Simulation summary

| formula | case | functional | remark | quadrupole coupling C_Q of ¹⁷O [MHz] | field-gradient asymmetry η |
|---|---|---|---|---|---|
| amorphous InGaZnO4 of low density (4.75 g/cm³) | O atom (bonded to 1 In, 1 Ga and 1 Zn at 1.80 to 2.13 Å), defect-free, quenched sample 3 | r²SCAN | such values missed their lab check; a learned potential made the glass | 5.78 | 0.23 |